First-principles data

Compound & Space group & lab value & Functional & Result \\
\hline
Ga$_{6}$Al$_{2}$P$_{4}$SbAs$_{3}$ & Cm & - & DFT-HSE06 & crystallographic density D$_{x}$ 4.396 g/cm^3; nearest-neighbor distance averaged over all atoms 2.400 angstrom; a 13.06 angstrom; cell length b 7.933 angstrom; unit-cell edge length c 9.473 angstrom; β (conventional cell) 133.5 degrees \\
Ge$_{4}$Sn & C2/m & - & DFT-r2SCAN & crystallographic density D$_{x}$ 5.413 g/cm^3; nearest-neighbor distance averaged over all atoms 2.490 angstrom; a 13.69 angstrom; cell length b 4.139 angstrom; unit-cell edge length c 10.16 angstrom; β (conventional cell) 119.3 degrees \\
HfTaNb$_{2}$Ni$_{4}$Si$_{8}$ & I4mm & - & DFT-PBEsol & crystallographic density D$_{x}$ 7.597 g/cm^3; nearest-neighbor distance averaged over all atoms 2.441 angstrom; a 5.052 angstrom; unit-cell edge length c 17.21 angstrom; average bond length from Hf to its 12 closest atoms 2.764 angstrom; average bond length from Ta to its 12 closest atoms 2.764 angstrom \\
La$_{2}$Au$_{4}$Zn$_{2}$AlGa & C222 & - & DFT-r2SCAN & crystallographic density D$_{x}$ 10.23 g/cm^3; nearest-neighbor distance averaged over all atoms 2.728 angstrom; unit-cell edge length c 6.115 angstrom; average bond length from Al to its 4 closest atoms 2.561 angstrom; average bond length from Ga to its 4 closest atoms 2.615 angstrom \\
Sc$_{3}$Mn$_{2}$IrSn$_{2}$Ge & Pm & - & DFT-r2SCAN & crystallographic density D$_{x}$ 7.202 g/cm^3; nearest-neighbor distance averaged over all atoms 2.700 angstrom; a 6.664 angstrom; cell length b 4.247 angstrom; unit-cell edge length c 6.903 angstrom; β (conventional cell) 118.2 degrees \\
TaNbSbO$_{7}$F & Amm2 & - & DFT-HSE06 & crystallographic density D$_{x}$ 6.677 g/cm^3; nearest-neighbor distance averaged over all atoms 1.956 angstrom; a 3.809 angstrom; cell length b 6.427 angstrom; unit-cell edge length c 10.70 angstrom; average bond length from Nb to its 7 closest atoms 2.025 angstrom \\
CoMg$_{8}$ & P$\bar{6}$2m & - & DFT-r2SCAN & crystallographic density D$_{x}$ 2.287 g/cm^3; nearest-neighbor distance averaged over all atoms 2.819 angstrom; a 8.216 angstrom; unit-cell edge length c 3.148 angstrom; average bond length from Mg to its 11 closest atoms 3.068 angstrom \\
Ba4Ag8SnBiAs6 & I-42m & - & DFT-r2SCAN & crystallographic density D$_{x}$ 7.416 g/cm^3; nearest-neighbor distance averaged over all atoms 2.851 angstrom; a 6.538 angstrom; unit-cell edge length c 22.94 angstrom; average bond length from Bi to its 4 closest atoms 2.889 angstrom; average bond length from Sn to its 4 closest atoms 2.778 angstrom \\
Hf$_{2}$TiRu$_{4}$Al & Pmmm & - & DFT-r2SCAN & crystallographic density D$_{x}$ 11.28 g/cm^3; nearest-neighbor distance averaged over all atoms 2.691 angstrom; a 3.160 angstrom; cell length b 4.404 angstrom; unit-cell edge length c 8.845 angstrom; average bond length from Hf to its 8 closest atoms 2.715 angstrom \\
NbW$_{3}$S$_{8}$ & R$\bar{3}$m & - & r2SCAN+D3(BJ) & crystallographic density D$_{x}$ 6.783 g/cm^3; nearest-neighbor distance averaged over all atoms 2.422 angstrom; a 6.469 angstrom; unit-cell edge length c 18.26 angstrom; average bond length from Nb to its 6 closest atoms 2.455 angstrom; average bond length from W to its 6 closest atoms 2.419 angstrom \\
H$_{4}$Hg$_{2}$N$_{2}$BrCl & Pmm2 & - & HSE06+D3 & crystallographic density D$_{x}$ 5.739 g/cm^3; nearest-neighbor distance averaged over all atoms 1.509 angstrom; a 4.467 angstrom; cell length b 6.822 angstrom; unit-cell edge length c 5.208 angstrom; average bond length from Br to its 2 closest atoms 2.385 angstrom \\
Cu$_{8}$Zn$_{4}$Al$_{7}$Ga & Fmm2 & - & DFT-r2SCAN & crystallographic density D$_{x}$ 5.937 g/cm^3; nearest-neighbor distance averaged over all atoms 2.471 angstrom; a 8.156 angstrom; cell length b 8.169 angstrom; unit-cell edge length c 17.27 angstrom; average bond length from Al to its 10 closest atoms 2.678 angstrom \\
Ca$_{2}$AgAu$_{3}$Ge$_{2}$S$_{4}$Se$_{4}$ & P2 & - & DFT-HSE06 & crystallographic density D$_{x}$ 5.384 g/cm^3; nearest-neighbor distance averaged over all atoms 2.383 angstrom; a 6.530 angstrom; cell length b 7.157 angstrom; unit-cell edge length c 9.041 angstrom; β (conventional cell) 92.77 degrees \\
Ti2TaNbMo12 & I4/mmm & - & DFT-r2SCAN & crystallographic density D$_{x}$ 9.932 g/cm^3; nearest-neighbor distance averaged over all atoms 2.740 angstrom; a 6.335 angstrom; unit-cell edge length c 12.67 angstrom; average bond length from Nb to its 8 closest atoms 2.744 angstrom; average bond length from Ta to its 8 closest atoms 2.751 angstrom \\
Mg$_{2}$SbPO$_{6}$ & Cmcm & - & DFT-HSE06 & crystallographic density D$_{x}$ 4.055 g/cm^3; nearest-neighbor distance averaged over all atoms 1.778 angstrom; a 7.801 angstrom; cell length b 11.97 angstrom; unit-cell edge length c 5.214 angstrom; average bond length from Sb to its 4 closest atoms 2.096 angstrom \\
lanthanum gallium oxide & Imma & LaGaO3 (perovskite, Pnma): density = 7.208 g/cm³ (from unit-cell volume) & DFT-HSE06 & crystallographic density D$_{x}$ 7.238 g/cm^3; nearest-neighbor distance averaged over all atoms 2.058 angstrom; a 5.480 angstrom; cell length b 7.765 angstrom; unit-cell edge length c 5.534 angstrom; average bond length from Ga to its 6 closest atoms 1.979 angstrom \\
Co$_{8}$Fe$_{4}$SiGe$_{3}$ & Pm$\bar{3}$m & - & DFT-r2SCAN & crystallographic density D$_{x}$ 8.489 g/cm^3; nearest-neighbor distance averaged over all atoms 2.459 angstrom; a 5.688 angstrom; average bond length from Si to its 8 closest atoms 2.456 angstrom; average bond length from Ge to its 8 closest atoms 2.461 angstrom \\
HfTi3Co2Au2 & Cm & - & DFT-r2SCAN & crystallographic density D$_{x}$ 10.94 g/cm^3; nearest-neighbor distance averaged over all atoms 2.486 angstrom; a 10.82 angstrom; cell length b 8.465 angstrom; unit-cell edge length c 6.213 angstrom; β (conventional cell) 117.2 degrees \\
Ba$_{3}$SrPt$_{8}$Ge$_{2}$Sb$_{6}$ & Fmm2 & - & DFT-r2SCAN & crystallographic density D$_{x}$ 10.50 g/cm^3; nearest-neighbor distance averaged over all atoms 2.832 angstrom; a 9.387 angstrom; cell length b 9.399 angstrom; unit-cell edge length c 21.05 angstrom; average bond length from Ba to its 18 closest atoms 3.604 angstrom \\
CsNaLaRuO$_{6}$ & F$\bar{4}$3m & - & DFT-r2SCAN & crystallographic density D$_{x}$ 5.232 g/cm^3; nearest-neighbor distance averaged over all atoms 2.164 angstrom; average bond length from Cs to its 12 closest atoms 3.033 angstrom; average bond length from Na to its 12 closest atoms 3.033 angstrom \\
Cu4Pt4Au & Imm2 & - & DFT-r2SCAN & crystallographic density D$_{x}$ 16.17 g/cm^3; nearest-neighbor distance averaged over all atoms 2.622 angstrom; a 2.746 angstrom; cell length b 11.26 angstrom; unit-cell edge length c 8.181 angstrom; average bond length from Pt to its 12 closest atoms 2.715 angstrom \\
FePd$_{4}$Co$_{2}$Pt$_{2}$ & C2/m & - & DFT-PBEsol & crystallographic density D$_{x}$ 13.41 g/cm^3; nearest-neighbor distance averaged over all atoms 2.604 angstrom; a 8.453 angstrom; cell length b 3.811 angstrom; unit-cell edge length c 8.002 angstrom; β (conventional cell) 108.1 degrees \\
Fe$_{5}$Ge$_{3}$ & Im$\bar{3}$m & - & DFT-PBEsol & crystallographic density D$_{x}$ 9.166 g/cm^3; nearest-neighbor distance averaged over all atoms 2.445 angstrom; a 5.648 angstrom; average bond length from Ge to its 8 closest atoms 2.445 angstrom \\
BaSr$_{2}$Lu$_{4}$O$_{9}$ & R3 & - & DFT-HSE06 & crystallographic density D$_{x}$ 7.630 g/cm^3; nearest-neighbor distance averaged over all atoms 2.251 angstrom; a 5.924 angstrom; unit-cell edge length c 24.84 angstrom; average bond length from Ba to its 3 closest atoms 2.687 angstrom; average bond length from Sr to its 3 closest atoms 2.510 angstrom \\